Computed values

B2 CoFe, ε_biax = +1% in the (001) plane by MEAM (force field) => lowest zone-centre optic mode frequency (negative when imaginary) 281.3 cm-1
PbSnF2Br2 (space group P4mm), at the lattice parameters of PbSnF2Cl2 by PBEsol => calculated direct band gap 2.065 eV
Al2Co (space group P-3m1) by PBEsol => mean atomic volume 13 Å^3/atom
Hf3Zr2O10 (space group I4/mmm), ε_biax = -1.5% in the (001) plane by PBEsol => mean atomic volume 10 Å^3/atom